DFT results

amorphous InGaZnO4, Zn atom (neighbours O at 1.91, 1.93, 1.96 and 2.00 Å; nearest metal Zn at 2.96 Å; 6.22 Å from the defect) at interstitial H (charge 0; as H on metal; nearest metals Zn at 1.6 Å, In at 2.0 Å, Zn at 2.5 Å, Zn at 2.7 Å and Ga at 3.0 Å)
functional: LAK on r2SCAN geometries
remark: a learned potential made the glass; the structure isn't a minimum in HSE06; the isotropic part lacks core polarization; this form is never the stable one in HSE06
isotropic ⁶⁷Zn hyperfine coupling constant: -4.3 MHz
⁶⁷Zn HFC tensor principal value of least magnitude: -2.9 MHz
principal ⁶⁷Zn hyperfine coupling constant of intermediate magnitude: -3.1 MHz
principal ⁶⁷Zn hyperfine coupling constant of largest magnitude: -6.8 MHz

amorphous Ga-Zn oxide (Ga:Zn = 1:5), Zn atom (neighbours O at 1.93, 1.94 and 2.00 Å; nearest metal Zn at 2.88 Å; 1.99 Å from the defect) at an O vacancy holding one H (charge 0; as H on metal; the missing O was bonded to 1 Ga and 3 Zn; nearest metals Ga at 1.7 Å, Zn at 2.0 Å, Zn at 2.0 Å, Zn at 2.2 Å and Zn at 3.1 Å)
functional: HSE06 on r2SCAN geometries
remark: not checked against measurements; a learned potential made the glass; the isotropic part lacks core polarization; this form is never the stable one in HSE06
isotropic ⁶⁷Zn hyperfine coupling constant: 104 MHz
⁶⁷Zn HFC tensor principal value of least magnitude: 94.0 MHz
principal ⁶⁷Zn hyperfine coupling constant of intermediate magnitude: 97.0 MHz
principal ⁶⁷Zn hyperfine coupling constant of largest magnitude: 120 MHz